Simulation summary

## TiS (titanium monosulfide) [P-6m2], (11-20) facet, 6.5 Å film
BLYP results
remark: doubtful: the gap is so narrow that the bands may be crossed or inverted
calculated smallest direct gap: 0.219 eV

## Mg2Ba, (10-10)-cut slab, about 11 Å thick, with Na for the outermost Mg
PBEsol results
mean distance to the nearest neighbour: 3.319 Å
height between the outermost atoms: 10.03 Å
distance from a replaced site to the nearest atom of the rest of the film: 3.391 Å

## MgTe [F-43m], (110) surface, 11.5 Å film
r2SCAN results
electron affinity: 3.17 eV

## OICl [R-3]
PBEsol results
lattice constant a: 15.58 Å
lattice constant c: 6.529 Å